First-principles data

| Formula | System | Theory | Remark | Result |
|---|---|---|---|---|
| bare Al(111) | C atom (in C3H9Si; bonded to 3 H and Si; one of 3 alike) of the adsorbed product of the step SiMe3(NMe2) → SiMe3* + NMe2*, coverage 0.91 per nm² | r2SCAN ΔSCF on r2SCAN+rVV10 geometries | not checked against measurements; the product may have lower forms | initial-state contribution to ΔEB(C 1s), referred to the vacuum level by adding the adsorbate-free slab's work function, relative to the C site with one Si and 3 H neighbors in (CH3)3SiN(CH3)2(g) 0.29 eV |
| bare Ru(0001) | C atom (in C14H18Ru; bonded to 3 C and Ru) of reacted Ru(EtCp)2 (rearranged), coverage 0.99 per nm² | r2SCAN ΔSCF on r2SCAN+rVV10 geometries | not checked against measurements; other products may be lower | initial-state part of the C 1s shift (relative to C bonded to 3 C and Ru in gaseous Ru(EtCp)2, after adding the adsorbate-free surface's work function) 1.76 eV |
| adsorbate-free cubic-phase TaN(100) with structural distortion | C atom (bonded to H, N and 2 C; one of 2 alike) of intact adsorbed SiH3(NiPr2), areal coverage of 0.65 per square nanometer | r2SCAN ΔSCF on r2SCAN+rVV10 geometries | not checked against measurements; the thin slab distorts; the surface is metastable, as it has a lower form; the slab is probably too thin, so it may be 0.4 eV off; at best metastable, as a reacted form is lower | initial-state part of the C 1s shift (relative to C bonded to H, N and 2 C in gaseous SiH3(NiPr2), after adding the adsorbate-free surface's work function) 0.24 eV |
| bare β-Si3N4(10-10) | C atom (bonded to H and 2 C; one of 5 alike) of intact adsorbed aniline, coverage 0.76 per nm² | r2SCAN ΔSCF on r2SCAN+rVV10 geometries | not checked against measurements; at best metastable, as a reacted form is lower; a bond of the surface opens | initial-state part of the C 1s shift (relative to C bonded to H and 2 C in gaseous aniline, a mean over 5 such atoms) 2.77 eV |
| bare zinc-blende ZnS(110) | C atom (bonded to O and 2 C; one of 2 alike) of intact adsorbed acetylacetone (enol), areal coverage of 0.82 per square nanometer | r2SCAN ΔSCF on r2SCAN+rVV10 geometries | not checked against measurements | initial-state part of the C 1s shift (relative to C bonded to O and 2 C in gaseous Hacac, C-O 1.25 Å, C-C 1.43 to 1.50 Å) 1.78 eV |
| clean C54 TiSi2(001) surface | C atom (bonded to H, N and 2 C; one of 2 alike) of intact adsorbed SiH3(NiPr2), areal coverage of 0.64 per square nanometer | r2SCAN ΔSCF on r2SCAN+rVV10 geometries | not checked against measurements; the thin slab distorts; the surface is metastable, as it has a lower form; a bond of the surface opens | initial-state part of the C 1s shift (relative to C bonded to H, N and 2 C in gaseous SiH3(NiPr2), after adding the adsorbate-free surface's work function) 0.01 eV |
| TiN(111) with a complete NH monolayer at the would-be N positions | C atom (in C4H10AlO; bonded to 3 H and Al) of the adsorbed product of the step N-H* + AlMe2(OiPr) → N-AlMe(OiPr)* + CH4, areal coverage of 1.08 per square nanometer | r2SCAN ΔSCF on r2SCAN+rVV10 geometries | not checked against measurements; an idealized termination; the product may have lower forms | initial-state part of the C 1s shift (relative to C bonded to 3 H and Al in gaseous AlMe2(OiPr), after adding the adsorbate-free surface's work function) -1.32 eV |
| amorphous Al2O3 with a surface fluorine density of 7.2 nm⁻² | C atom (bonded to H and 2 C) of intact adsorbed hexafluoroacetylacetone (enol), areal coverage of 0.90 per square nanometer | r2SCAN ΔSCF on r2SCAN+rVV10 geometries | not checked against measurements; one small patch, and a learned potential made the glass; the surface is metastable, as it has a lower form | initial-state part of the C 1s shift (relative to C bonded to H and 2 C in gaseous Hhfac) 1.00 eV |
| bare (111)-oriented iridium surface | C atom (bonded to 2 H, N and C; one of 4 alike) of intact adsorbed Hf(NEtMe)4, areal coverage of 0.63 per square nanometer | r2SCAN ΔSCF on r2SCAN+rVV10 geometries | not checked against measurements | initial-state part of the C 1s shift (relative to C bonded to 2 H, N and C in gaseous Hf(NEtMe)4, after adding the adsorbate-free surface's work function) 1.66 eV |
| hydroxylated hexagonal La2O3(0001), with 10.0 OH per nm² | C atom (in CH4AlO; bonded to 3 H and Al) of the adsorbed product of the step O-AlMe2* + H2O → O-AlMe(OH)* + CH4 (earlier: AlMe3 monomer binds at O-H and loses Me as CH4), coverage 0.83 per nm² | r2SCAN ΔSCF on r2SCAN+rVV10 geometries | not checked against measurements; one of several forms of this termination; the surface is metastable, as it has a lower form; the product may have lower forms | initial-state shift ΔE_init(C 1s) relative to C bonded to 3 H and Al in a free AlMe3 molecule -0.74 eV |
| SiO2 on 4H-SiC(11-20) | C atom (bonded to 1 C at 1.57 Å and 3 Si at 1.93 to 1.95 Å; 1.7 Å from the defect's centre; 3.9 Å into the 4H-SiC from the interface) at a Si vacancy (charge +1; spin moment 1 μB; 5.3 Å into the 4H-SiC from the interface) in a stack | PBEsol ΔSCF on HSE06 geometries | atoms' shifts narrowly missed their lab check; one small model of the interface; atoms move off their sites | initial-state C 1s CLS vs. the mean line of the defect-free 4H-SiC interior 1.22 eV; core-hole relaxation contribution to the C 1s chemical shift vs. the defect-free 4H-SiC interior average -0.08 eV |
| Si(100)-(2×1) with two H atoms per dimer, one at each end | C atom (in C4H10AlO; bonded to 3 H and Al) of the adsorbed product of the step Si-H* + AlMe2(OiPr) → Si-AlMe(OiPr)* + CH4, areal coverage of 0.85 per square nanometer | r2SCAN ΔSCF on r2SCAN+rVV10 geometries | not checked against measurements; the product may have lower forms | initial-state part of the C 1s shift (relative to C bonded to 3 H and Al in gaseous AlMe2(OiPr)) 0.38 eV |
| bare monoclinic HfO2(001) | C atom (in C4F4; bonded to F and 2 C) of reacted hexafluorobutadiene (split into C4F4 (on Hf and O) and 2 × F (on Hf)), coverage 0.95 per nm² | r2SCAN ΔSCF on r2SCAN+rVV10 geometries | not checked against measurements; the surface is metastable, as it has a lower form; other products may be lower | initial-state part of the C 1s shift (relative to C bonded to 2 C and F in gaseous C4F6) 0.67 eV |
| bare (111)-oriented copper surface | C atom (in C2H6N; bonded to 3 H and N; one of 2 alike) of the adsorbed product of the step Ta(NMe2)5 → Ta(NMe2)4* + NMe2*, areal coverage of 1.14 per square nanometer | r2SCAN ΔSCF on r2SCAN+rVV10 geometries | not checked against measurements; the product may have lower forms | initial-state part of the C 1s shift (relative to C bonded to 3 H and N in gaseous Ta(NMe2)5, after adding the adsorbate-free surface's work function) 1.69 eV |